Crystal  Space group  Theory  Density of electronic states at εF [per eV per atom]
yttrium platinum antimonide (Y5Pt2Sb)  I4/mcm  r2SCAN meta-GGA  0.73
manganese iron copper germanide (MnFeCuGe2)  Pmma  r2SCAN meta-GGA  0.45
barium magnesium copper arsenide (Ba2MgCu3As4)  P-4m2  r2SCAN meta-GGA  0.15
MgTiIrIn  P4mm  r2SCAN meta-GGA  0.14
barium neodymium manganese oxide (BaNdMn2O5)  P4/mmm  r2SCAN+U  0.083
Sr-Mg-Pd compound SrMg9Pd2  I41/amd  r2SCAN meta-GGA  0.57
FeCo5  P-1  r2SCAN meta-GGA  0.81
La-Y-Au compound LaY5Au4  P4/mmm  r2SCAN meta-GGA  0.76